First-principles data

Al32AsP31 (#6) was studied in an optimally tuned hybrid (PBE-based, with a spin-orbit correction), where its calculated E_g^dir − E_g (optimally tuned hybrid) equals 0.12 eV.
RbCu2PaS4 (#40) was studied in an optimally tuned hybrid (PBE-based, with a spin-orbit correction), where its calculated E_g^dir − E_g (optimally tuned hybrid) equals 0.00 eV.